Computed values

SnPd7P2Te2 (I4/mmm, #139) was studied in HSE06, where its calculated bandgap equals 0.00 eV. Within r2SCAN, YHfZr2N4 (R3m) is found to have a calculated bandgap of 0.00 eV.